[r²SCAN+rVV10] amorphous Ge0.11As0.14Te0.27Se0.48 (remark: a learned potential made the glass): c_v (harmonic, 500 K) = 0.270 J g⁻¹ K⁻¹, c_v (harmonic, 600 K) = 0.271 J g⁻¹ K⁻¹
[r²SCAN+rVV10] amorphous Y0.41Si0.22Lu0.21Hf0.16O1.69 (remark: a learned potential made the glass): c_v (harmonic, 100 K) = 0.158 J g⁻¹ K⁻¹, c_v (harmonic, 150 K) = 0.235 J g⁻¹ K⁻¹, c_v (harmonic, 200 K) = 0.294 J g⁻¹ K⁻¹, c_v (harmonic, 250 K) = 0.337 J g⁻¹ K⁻¹, c_v (harmonic, 300 K) = 0.369 J g⁻¹ K⁻¹, c_v (harmonic, 400 K) = 0.412 J g⁻¹ K⁻¹
[r²SCAN+rVV10] amorphous Sn71In29 oxide (remark: a learned potential made the glass): c_v (harmonic, 500 K) = 0.433 J g⁻¹ K⁻¹, c_v (harmonic, 600 K) = 0.447 J g⁻¹ K⁻¹
[r²SCAN+rVV10] amorphous Nb0.53La0.47O2.03 (remark: a learned potential made the glass): c_v (harmonic, 500 K) = 0.463 J g⁻¹ K⁻¹, c_v (harmonic, 600 K) = 0.477 J g⁻¹ K⁻¹
[DFT (r2SCAN)] amorphous Co70B30 (remark: a learned potential made the glass): c_v (harmonic, 100 K) = 0.217 J g⁻¹ K⁻¹, c_v (harmonic, 150 K) = 0.320 J g⁻¹ K⁻¹, c_v (harmonic, 200 K) = 0.388 J g⁻¹ K⁻¹, c_v (harmonic, 250 K) = 0.433 J g⁻¹ K⁻¹, c_v (harmonic, 300 K) = 0.464 J g⁻¹ K⁻¹, c_v (harmonic, 400 K) = 0.500 J g⁻¹ K⁻¹
[r²SCAN+rVV10] amorphous La0.44Hf0.28Sr0.28O1.5 (remark: a learned potential made the glass): c_v (harmonic, 100 K) = 0.165 J g⁻¹ K⁻¹, c_v (harmonic, 150 K) = 0.230 J g⁻¹ K⁻¹, c_v (harmonic, 200 K) = 0.275 J g⁻¹ K⁻¹, c_v (harmonic, 250 K) = 0.305 J g⁻¹ K⁻¹, c_v (harmonic, 300 K) = 0.326 J g⁻¹ K⁻¹, c_v (harmonic, 400 K) = 0.350 J g⁻¹ K⁻¹
[r²SCAN+rVV10] amorphous Ta0.52Ba0.19Ti0.17Nb0.12O2.13 (remark: a learned potential made the glass): c_v (harmonic, 500 K) = 0.399 J g⁻¹ K⁻¹, c_v (harmonic, 600 K) = 0.413 J g⁻¹ K⁻¹
[r²SCAN+rVV10] amorphous Zr0.55Si0.36Ta0.09O2.045 (remark: a learned potential made the glass): c_v (harmonic, 100 K) = 0.187 J g⁻¹ K⁻¹, c_v (harmonic, 150 K) = 0.289 J g⁻¹ K⁻¹, c_v (harmonic, 200 K) = 0.370 J g⁻¹ K⁻¹, c_v (harmonic, 250 K) = 0.434 J g⁻¹ K⁻¹, c_v (harmonic, 300 K) = 0.483 J g⁻¹ K⁻¹, c_v (harmonic, 400 K) = 0.550 J g⁻¹ K⁻¹
[r²SCAN+rVV10] amorphous Hf0.58Nb0.2Y0.12La0.1O1.99 (remark: a learned potential made the glass): c_v (harmonic, 500 K) = 0.374 J g⁻¹ K⁻¹, c_v (harmonic, 600 K) = 0.386 J g⁻¹ K⁻¹
[r²SCAN+rVV10] amorphous silicon aluminum boron oxynitride (Al/(Si+Al+B) = 0.38, B/(Si+Al+B) = 0.22, N/(N+O) = 0.17) (remark: a learned potential made the glass): c_v (harmonic, 500 K) = 1.03 J g⁻¹ K⁻¹, c_v (harmonic, 600 K) = 1.10 J g⁻¹ K⁻¹
[r²SCAN+rVV10] amorphous Ge0.05Se0.24S0.71 (remark: a learned potential made the glass): c_v (harmonic, 500 K) = 0.527 J g⁻¹ K⁻¹, c_v (harmonic, 600 K) = 0.534 J g⁻¹ K⁻¹
[r²SCAN+rVV10] amorphous Hf0.55Nb0.45O2.225 (remark: a learned potential made the glass): c_v (harmonic, 100 K) = 0.142 J g⁻¹ K⁻¹, c_v (harmonic, 150 K) = 0.214 J g⁻¹ K⁻¹, c_v (harmonic, 200 K) = 0.270 J g⁻¹ K⁻¹, c_v (harmonic, 250 K) = 0.311 J g⁻¹ K⁻¹, c_v (harmonic, 300 K) = 0.343 J g⁻¹ K⁻¹, c_v (harmonic, 400 K) = 0.383 J g⁻¹ K⁻¹